Simulation summary

1. NiCu3 in Pmm2: PET-OMat-S (machine-learned potential) formation energy per atom 0.02 eV atom⁻¹
2. AgCu8 in C2/m: r²SCAN ρ 9.360 g/cm^3, mean nearest-neighbour (NN) spacing 2.511 Å, lattice parameter a 10.98 Å, lattice parameter b 3.636 Å, unit-cell parameter c 5.770 Å, β (conventional cell) 108.3 degrees
3. triuranium silicide (U3Si) in I4/mcm: HISS (remark: doubtful: the average over energy may be far from the value at the Fermi level itself, and can even change the other way) electronic density of states near the Fermi level (within about 0.2 eV) 0.815 states/eV per atom
4. zinc-blende niobium mononitride, at 1.5 GPa: WC (remark: doubtful: it includes the strain energy of another functional's geometry) enthalpy with the P63/mmc phase taken as zero 317.5 meV per atom
5. ordered ZnSe0.5Te0.5 in P3m1: PBEsol hole effective mass (harmonic mean over directions) 0.280 m₀
6. YAl in Cmcm: MACE-MPA-0 (machine-learned potential) formation energy per atom -0.43 eV atom⁻¹
7. Ni2CuSn in Amm2: PBEsol optical reflectivity at a wavelength of 589 nm 52.55 %, index of refraction n for 589 nm light 2.278, imaginary refractive index (589 nm) 2.908, index of refraction n for 193 nm light 1.597, imaginary refractive index (193 nm) 2.150
8. Y2AsBi in P4/mmm: r²SCAN theoretical E_g 0.00 eV
9. MgCdZn4Te6 in P3m1: PBEsol CBM effective mass 0.09 m₀
10. NbNi2Al8 in Immm, +4.5% biaxial strain in the (100) plane, other dimensions held: PET-OMAD-S (machine-learned potential) energy difference ΔE with respect to the unstrained lattice 42.98 meV per atom, half-trace of the in-plane stress tensor (compression negative) 9.430 GPa
11. MgPbSSe in R3m, -2.4% uniaxial strain along [0001]: PBEsol (remark: without LO-TO splitting) maximum zone-center phonon frequency (no LO-TO splitting) 231 1/cm
12. Cr5Fe3 in Cmmm: MEAM (force field) volume per atom 11.9 Å3/atom
13. Sr2Pt4Ga3Al in P-4m2, +2% uniaxial strain along [001]: LAK electronic density of states near the Fermi level (within about 0.2 eV) 0.437 states/eV per atom
14. Zr2AuAl3 in R-3m: vdW-DF-cx volume per atom 17.6 Å3/atom
15. As4SO7 in P-1, at 6 GPa: HSE06+D3(BJ) theoretical E_g 3.40 eV
16. Cd2Hg2SeTe3 in Cm: PBEsol volume per atom 33.0 Å3/atom